Simulation summary

- gaseous aluminium trichloride (AlCl3), Al atom (bonded to 3 Cl), isolated, in vacuum: RPBE ΔSCF on r²SCAN+rVV10 geometries (remark: its lab check passed, but lacked some of these elements; its calibration, in a metal, may not carry over) vacuum-referenced Al 2p3/2 core-level binding energy calibrated against one experimental peak 82.39 eV
- dissociation of adsorbed CH2NH2 into CH2NH* and H* on Si-terminated NbSi2(10-12): rev-vdW-DF2 d(N–H) at the transition state for the bond being cleaved 1.60 Å, modulus of the imaginary harmonic frequency of the transition structure on a rigid slab 1112 cm^-1, Bader charge on the adsorbate in the transition state (net) -1.15 e, ZPE correction to the forward barrier -0.23 eV